crystal & system & theory & remark & stable charge with the Fermi level at the VBM of InP [e] & stable charge with the Fermi level at the CBM of InP [e] \\
\hline
O monovacancy near the interface of Al2O3-capped, In-terminated InP(001) & 1.1 Å into the amorphous Al2O3 from interface 1, the upper cation-terminated (001) face of InP against Al2O3, at a site bonded to 2 Al + 1 In & HISS & one site in one model; shallow levels aren't counted; a lower structure may be missing & 2 & 0.00 \\
interstitial H near the interface of HfO2 on In-terminated InP(001) & 6.2 Å into the InP from interface 2, the lower cation-terminated (001) face of InP against HfO2, bonded to 1 P at charge +1, bonded to 1 In at charge -1 & DFT-HSE06 & one site in one model; shallow levels aren't counted; its depth differs with its charge & 1 & -1 \\